Calculated properties

near-interface Si dangling bond with two Si and one Ge back-bonds in the HfO2/SiO2/Si-strained Si0.75Ge0.25(001) stack, 0.4 Å into the Si0.75Ge0.25 from interface 1, the upper (001) face of Si0.75Ge0.25 against SiO2, total charge 0, reaction: Si-H + H2O → Si-OH + H2
functional: RPBE + transition-state theory with a kT/h prefactor
remark: one path at one site in one model; more than one step, with one saddle converged; not checked against measurements
log10(k_f/s⁻¹) with zero-point energy correction at 125 °C: -19.6
log10(k_f/s⁻¹) with zero-point energy correction at 400 °C: -6.1